Simulation summary

formula, system, functional, remark, result
amorphous InGaZnO_x (In/Ga/Zn molar ratio 1/1/4), "Ga atom (bonded to 4 O; 3.59 Å from the defect) at an O vacancy (charge 0; the missing O was bonded to 1 In and 3 Zn; nearest metals Zn at 1.5 Å, Zn at 1.7 Å, In at 1.9 Å, Zn at 2.5 Å and Zn at 3.6 Å)", LAK on r2SCAN geometries, such values missed their lab check; a learned potential made the glass, quadrupole interaction constant C_Q of the ⁷¹Ga nucleus 11.0 MHz
melt-quenched amorphous InGaZnO₄ (quench rate 270 K/ps), "Ga atom (bonded to 4 O; to 5 O without the defect; 3.21 Å from the defect) at interstitial H (charge -1; as a hydroxyl; nearest metals Ga at 2.6 Å, Zn at 2.6 Å, Ga at 2.7 Å, Zn at 2.7 Å and In at 3.0 Å)", HSE06 on r2SCAN geometries, "such values missed their lab check; a learned potential made the glass; it may ionize in a larger cell; metals trap two of the electrons, and in HSE06 such forms are almost never as stable as charge +1; includes a lasting rearrangement of the glass", quadrupole interaction constant C_Q of the ⁷¹Ga nucleus 24.8 MHz
amorphous InGaZnO_x (In/Ga/Zn molar ratio 2/2/1), "Ga atom (bonded to 5 O at 1.86 to 2.19 Å), defect-free, melt-quenched sample 2", r2SCAN with semicore states, "such values missed their lab check; a learned potential made the glass; the sign means little, as η is near 1", quadrupole interaction constant C_Q of the ⁷¹Ga nucleus 16.6 MHz
a-InGaO (In:Ga = 3:1), "Ga atom (bonded to 5 O at 1.82 to 2.10 Å), defect-free, melt-quenched sample 4", r2SCAN, such values missed their lab check; a learned potential made the glass, quadrupole interaction constant C_Q of the ⁷¹Ga nucleus 16.0 MHz; η (EFG) 0.80
amorphous InGaZnO_x (In/Ga/Zn molar ratio 4/1/1), "Ga atom (bonded to 5 O at 1.85 to 2.07 Å) (the higher in coupling of 2 such), defect-free, melt-quenched sample 2", HSE06 on r2SCAN geometries, such values missed their lab check; a learned potential made the glass, quadrupole interaction constant C_Q of the ⁷¹Ga nucleus -12.5 MHz
amorphous Ga2O3, "Ga atom (bonded to 5 O; to 4 O without the defect; 3.36 Å from the defect) at an O vacancy (charge +2; the missing O was bonded to 3 Ga; nearest metals Ga at 2.0 Å, Ga at 2.1 Å, Ga at 2.7 Å, Ga at 3.0 Å and Ga at 3.0 Å)", HSE06 on r2SCAN geometries, such values missed their lab check; a learned potential made the glass, quadrupole interaction constant C_Q of the ⁷¹Ga nucleus 10.0 MHz
amorphous InGaZnO_x (In/Ga/Zn molar ratio 2/1/1), "Ga atom (bonded to 4 O; 2.40 Å from the defect) at an O vacancy holding two H (charge +2; as one H on metal and a hydroxyl; the missing O was bonded to 2 Ga and 1 Zn; nearest metals Ga at 1.8 Å, Ga at 1.9 Å, Zn at 2.1 Å, Ga at 2.5 Å and Ga at 3.7 Å)", LAK on r2SCAN geometries, such values missed their lab check; a learned potential made the glass, quadrupole interaction constant C_Q of the ⁷¹Ga nucleus -11.1 MHz
amorphous InGaZnO_x (In/Ga/Zn molar ratio 4/2/3), "Ga atom (bonded to 5 O at 1.86 to 2.13 Å), defect-free, melt-quenched sample 6", LAK on r2SCAN geometries, such values missed their lab check; a learned potential made the glass, quadrupole interaction constant C_Q of the ⁷¹Ga nucleus -18.7 MHz